* Mo₃Al in Pm3̄n: DFT (r2SCAN) mean net atomic charge of Mo from Bader (QTAIM) analysis -0.40 e, mean net atomic charge of Al from Bader (QTAIM) analysis 1.19 e
* polar orthorhombic (Pca21) ZrO2 with Mo on 6.25% of the cation sites and compensating vacancies on 3.12% of the cation sites, stress-free, one quasi-random Zr29Mo2O64 cell: r2SCAN+rVV10 mean Mo charge state from Bader partitioning, positive for electron loss 2.85 e, mean Zr charge state from Bader partitioning, positive for electron loss 2.69 e, mean O charge state from Bader partitioning, positive for electron loss -1.31 e